Simulation summary

interstitial H near the interface of nitrided SiO2 on Si0.75Ge0.25(110) strained to Si, 9.5 Å into the Si$_{0.75}$Ge$_{0.25}$ from interface 1, 2 Si neighbours at charge +1, 1 Si at charge -1 | TASK (remark: one site in one model; shallow levels aren't counted) | stable charge state at the VBM of Si$_{0.75}$Ge$_{0.25}$: 1 e | lowest-energy charge state with the Fermi level at the Si$_{0.75}$Ge$_{0.25}$ CBM: -1 e